CuCd₂ZnO₄ (space group P3m1) by SevenNet-l3i5 (machine-learned potential) → Hill-averaged shear modulus GH 19.52 GPa, aggregate Young's modulus Y (VRH) 55.26 GPa, C11 135.1 GPa, C12 95.18 GPa, C13 88.81 GPa, C33 170.7 GPa
Ta2VSi6 (space group C222) by PET-OMAD-S (machine-learned potential) → Hill-averaged shear modulus GH 127.8 GPa, aggregate Young's modulus Y (VRH) 309.0 GPa
AgAlTe₂O₈ (space group P2/c) by PET-MAD-S 1.6 (machine-learned potential) → Hill-averaged shear modulus GH 47.42 GPa, aggregate Young's modulus Y (VRH) 125.9 GPa, Poisson's ratio νH in the Hill approximation 0.327, longitudinal acoustic velocity (polycrystalline average) 5.478 km/s, vt (polycrystal) 2.777 km/s, elastic-constant Debye temperature TD 408.7 K
CoAg3Cu2 (space group P4mm) by EAM (force field) → Hill-averaged shear modulus GH 32.58 GPa, aggregate Young's modulus Y (VRH) 89.55 GPa, C11 160.0 GPa, C12 80.45 GPa, C13 113.8 GPa, C33 131.8 GPa
InGaP2 (space group P3m1) by PET-OMat-S (machine-learned potential) → Hill-averaged shear modulus GH 37.24 GPa, aggregate Young's modulus Y (VRH) 93.87 GPa, C11 116.3 GPa, C12 45.33 GPa, C13 29.60 GPa, C33 146.9 GPa
Lu₂Ru₃Si₅ (space group Ibam) by PET-OMat-S (machine-learned potential) → Hill-averaged shear modulus GH 81.10 GPa, aggregate Young's modulus Y (VRH) 208.3 GPa, Poisson's ratio νH in the Hill approximation 0.284, longitudinal acoustic velocity (polycrystalline average) 5.718 km/s, vt (polycrystal) 3.139 km/s, elastic-constant Debye temperature TD 413.4 K
rocksalt LaP by DFT (PBEsol) → Hill-averaged shear modulus GH 46.43 GPa, aggregate Young's modulus Y (VRH) 116.2 GPa, C11 180.8 GPa, C12 26.40 GPa, C44 32.61 GPa, Poisson's ratio νH in the Hill approximation 0.251
PtPd3Ge2Si2 (space group Amm2) by MACE-MPA-0 (machine-learned potential) → Hill-averaged shear modulus GH 47.86 GPa, aggregate Young's modulus Y (VRH) 128.4 GPa, Poisson's ratio νH in the Hill approximation 0.341, longitudinal acoustic velocity (polycrystalline average) 4.485 km/s, vt (polycrystal) 2.202 km/s, elastic-constant Debye temperature TD 298.2 K